Calculated properties

W₂ZnY₂Pb₂O₁₂ in R3̄, +0.5% biaxial strain in the (0001) plane; GGA-PBEsol; calculated energy gap: 2.47 eV
Mn₄BeSe₃Te₂ in Imm2; HSE (remark: not the ground state); calculated energy gap: 1.38 eV
Ni₂ZrCoSi₄ in Pmm2, on the lattice of CoPtNi2Si4; r²SCAN; calculated energy gap: 0.00 eV
TlZnN₃O₆ in R3; SCAN; calculated energy gap: 2.48 eV
Y4Au4SiGe3 in Cm, -2.4% biaxial strain in the (010) plane; HSE; calculated energy gap: 0.00 eV
GeHBr₃ in P6₃; HSE06+D3(BJ); calculated energy gap: 4.70 eV
Hg₃Mg₂Te₅ in I4̄m2, +1.6% biaxial strain in the (001) plane, other dimensions held; TASK; calculated energy gap: 0.99 eV
Hf2TiSSe5 in P3m1, +0.5% biaxial strain in the (0001) plane; HSE06+D3; calculated energy gap: 0.65 eV
AlGa₇N₄P₄ in P3m1; r²SCAN; calculated energy gap: 0.00 eV
BiRhSe in P2₁3; sX-LDA; calculated energy gap: 0.47 eV
GaAlIn₂Se₆ in R3m, +0.75% uniaxial strain along [11-20]; MS1; calculated energy gap: 0.91 eV
ZrAl₄GeS₁₀ in Amm2, -1% biaxial strain in the (100) plane; r²SCAN; calculated energy gap: 0.85 eV
Pt₂Ge₃Si in Aem2; r²SCAN; calculated energy gap: 0.00 eV
Cu₃Pt in Pm3̄m, +3% uniaxial strain along [110], other dimensions held; rVV10; calculated energy gap: 0.00 eV [lab value: unstrained Cu3Pt (ordered L1_2, Pm-3m): band gap 0 eV (metallic, no gap)]
Pd₂Te in P6₃/mmc; HSE; calculated energy gap: 0.00 eV
Au₃Ni₃Sc₅Mg in Imm2; vdW-DF-cx; calculated energy gap: 0.00 eV
Ta6W5Ru in Immm; HSE; calculated energy gap: 0.00 eV
layered perovskite Nb₂Sr₂O₇ in Cmc2₁, -1% uniaxial strain along [100]; r²SCAN; calculated energy gap: 3.22 eV [lab value: unstrained Nb2Sr2O7 (layered perovskite, Cmc21): band gap 3.9 eV]
Cd₂Mg₂CsAs₃ in P4̄m2; HSE; calculated energy gap: 1.45 eV
Zn₅Se₄Te in R3m; BEEF-vdW; calculated energy gap: 0.54 eV
CdNiOS in P4/nmm; v2-sregTM; calculated energy gap: 0.00 eV
Pb5BeS3Se3 in P3m1; DFT-LDA (remark: doubtful: the result may owe much to the strain of another method's geometry); calculated energy gap: 0.62 eV
Al₃Ir₇ in C2/m, +2% biaxial strain in the (010) plane; GGA-PBEsol; calculated energy gap: 0.00 eV
Ga₂AlZr₆N₃ in C2/m; GGA-PBEsol; calculated energy gap: 0.00 eV